Computed values

crystal & space group & theory & remark & mixing energy relative to Cr3Ir and Cr3Rh in the Pm-3n structure [meV atom⁻¹] \\
\hline
cubic RhIr3Cr12 & Fm-3, no. 202 & revTPSS & doubtful: it includes the strain energy of another functional's geometry & -0.655 \\